Ho3CuSnS7 [P63] was studied in HSE06 hybrid DFT, where its E$_f$ equals -1.59 eV per atom.

Sr$_3$Mg$_8$ScP$_8$O$_{32}$ [P3, trigonal] was studied in PBE0, where its E$_f$ equals -2.81 eV per atom.

Within r2SCAN+rVV10, ZnNa$_3$Sb$_3$ [C2/m, monoclinic] is found to have an E$_f$ of -0.38 eV per atom.

Experiment gives Li2SiO3 (Cmc21) a formation enthalpy of -1648.1 kJ/mol (298 K). Within r2SCAN meta-GGA, lithium metasilicate [Cmc2$_1$, orthorhombic] is found to have an E$_f$ of -2.73 eV per atom.

Within DFT (PBEsol), Al$_5$CuW$_2$ [P4/mmm, tetragonal] is found to have an E$_f$ of -0.13 eV per atom.

FeCoLa$_2$Sr$_2$O$_8$ [Cmmm, orthorhombic] was studied in r2SCAN meta-GGA, where its E$_f$ equals -2.79 eV per atom.

Within r2SCAN meta-GGA, GdCo3Ga2 [P6/mmm] is found to have an E$_f$ of -0.29 eV per atom.

Y$_3$Te$_4$ [I4/mmm, tetragonal] was studied in r2SCAN meta-GGA, where its E$_f$ equals -1.64 eV per atom.